{"compound": "Aurivillius-phase SrBi2Ta2O9", "space_group": "#36", "system": "Ba_Bi", "method": "DD-RSH-CAM", "nearest-neighbour distance d_NN of Ba (neighbour: O), charge +3 [Å]": 2.60, "Ba displacement from the ideal lattice site, charge state +3 [Å]": 0.93, "nearest-neighbour distance d_NN of Ba (neighbour: O), charge +2 [Å]": 2.67, "Ba displacement from the ideal lattice site, charge state +2 [Å]": 0.90, "nearest-neighbour distance d_NN of Ba (neighbour: O), charge -1 [Å]": 2.62, "Ba displacement from the ideal lattice site, charge state -1 [Å]": 0.60}
{"compound": "hafnon (HfSiO4)", "system": "Ba_Si", "method": "r²SCAN", "nearest-neighbour distance d_NN of Ba (neighbour: O), charge +3 [Å]": 2.37, "Ba displacement from the ideal lattice site, charge state +3 [Å]": 0.89, "nearest-neighbour distance d_NN of Ba (neighbour: O), charge +2 [Å]": 2.32, "Ba displacement from the ideal lattice site, charge state +2 [Å]": 0.81, "nearest-neighbour distance d_NN of Ba (neighbour: O), charge +1 [Å]": 2.24, "Ba displacement from the ideal lattice site, charge state +1 [Å]": 0.79}